Computed values

Q: What does PBEsol on HSE06 geometries give for the (N_i–N_i) defect complex in baddeleyite-type HfO2 (charge +1, spin 1/2, about C1 symmetry, nucleus: Hf with 7 O at 2.04 to 2.52 Å and 2 N at 2.12 to 2.64 Å, 2.12 Å from the atom with the most spin) (remark: this charge is never the stable one; the isotropic part lacks core polarization)?
A: The isotropic component of the ¹⁷⁷Hf hyperfine tensor is 35.8 MHz and the axial part (A∥ − A_iso)/2 of the ¹⁷⁷Hf hyperfine tensor is 3.01 MHz.